Calculated properties

(110)-oriented cubic Fr3FeF6 surface [Fm-3m, #225], 10.1 Å thick | r2SCAN+rVV10 | IP: 5.5 eV
(101)-oriented tetragonal Cs2IrCl4Br2 surface [I4/mmm, #139], 11.9 Å thick | DFT-r2SCAN | IP: 5.8 eV
(010)-oriented monoclinic BaAgBiSe3 surface [P21/m, #11], 4.3 Å thick | WC | IP: 4.7 eV
(11-20)-oriented rhombohedral Na3LuCl6 surface [R-3, #148], 14.0 Å thick | DFT-r2SCAN | IP: 7.4 eV
HgSe [Pmn21], (100) surface, 15.8 Å film | DFT-HSE06 | IP: 5.5 eV; vs experimental value: HgSe (F-43m): ionisation energy = 5.8 eV (photoelectric threshold)
(11-20)-oriented rhombohedral Cd2Hg3S2Te3 surface [R3m, #160], 6.6 Å thick | DFT-HSE06 | IP: 5.7 eV
ZrBrCl, sheet | DFT-HSE06 | IP: 4.8 eV
(100)-oriented tetragonal Cd3Zn2Te5 surface [I-4m2, #119], 6.7 Å thick | HISS | IP: 5.9 eV
(100)-oriented tetragonal KLi2F3 surface [I4/mmm, #139], 9.4 Å thick | DFT-HSE06 | IP: 8.5 eV
(010)-oriented monoclinic CsPdBr3 surface [C2/m, #12], 5.4 Å thick | mBEEF | IP: 6.7 eV
K2ZnF4 [I4/mmm], (100) surface, 10.2 Å film | HISS | IP: 8.0 eV
AgAs2 [P21/c], (001) surface, 15.4 Å film | mTASK | IP: 4.7 eV
(100)-oriented tetragonal ScIn2AlN4 surface [I-4, #82], 4.8 Å thick | r2SCAN+D3(BJ) | IP: 4.4 eV
rhombohedral Na2UI6 [R-3, #148], sheet, layer count 2 | r2SCAN+D3(BJ) | IP: 6.2 eV
(100)-oriented orthorhombic K2TiF5 surface [Immm, #71], 4.0 Å thick | DFT-r2SCAN | IP: 1.9 eV
MgSbSe2I [C2/m], (010) surface, 6.1 Å film | DFT (LDA) | IP: 5.2 eV
(100)-oriented orthorhombic K2PtSb2 surface [Cmcm, #63], 13.8 Å thick | DFT-PBEsol | IP: 2.8 eV
monoclinic Bi5SbS4Te5 [Cm, #8], sheet, layer count 1 | rVV10 | IP: 5.9 eV
orthorhombic tin(II) sulfide (SnS) [Cmc21, #36], sheet, layer count 2 | DFT-HSE06 | IP: 5.0 eV; vs experimental value: SnS (Pnma): ionisation energy = 4.71 eV (single crystal, 300 K, XPS)
magnesium acetylide (MgC2), (110) film, approximately 14 Å thick | DFT (LDA) | IP: 6.6 eV
Cs2MoO2S2 [C2/c], (001) surface, 4.4 Å film | DFT-HSE06 | IP: 5.9 eV
(100)-oriented tetragonal Cd4ZnTe5 surface [I-4, #82], 10.1 Å thick | DFT-r2SCAN | IP: 5.3 eV
Ge8SeS3Te4, sheet | DFT-HSE06 (remark: doubtful) | IP: 4.4 eV
(010)-oriented monoclinic Cd3O2S surface [Cc, #9], 17.0 Å thick | DFT-PBEsol | IP: 6.0 eV
(010)-oriented monoclinic CaYCuTe3 surface [P21/m, #11], 4.2 Å thick | DFT-PBEsol | IP: 5.1 eV
(100)-oriented Rh2O3(II)-type gallia surface, 14.7 Å thick | r2SCAN+D3(BJ) (remark: doubtful: the cell isn't fully relaxed) | IP: 6.8 eV
(11-20)-oriented trigonal CsFeGaF6 surface [P312, #149], 8.1 Å thick | DFT-HSE06 | IP: 5.9 eV
orthorhombic manganese(II) titanate (MnTiO3) [Pnma, #62], (001) face, 10.2 Å thick | SOGGA (remark: not the ground state) | IP: 4.8 eV
Cd2Zn3STe4 [R3m], (11-20) surface, 8.6 Å film | DFT-HSE06 | IP: 5.9 eV
(010)-oriented monoclinic SrTlO2Br surface [P21/m, #11], 4.4 Å thick | TASK | IP: 6.0 eV
CsClF [I4/mmm], (110) surface, 6.0 Å film | SOGGA | IP: 5.8 eV
orthorhombic barium zincate (BaZnO2) [Pna21, #33], (100) face, 9.5 Å thick | DFT-PBEsol | IP: 2.7 eV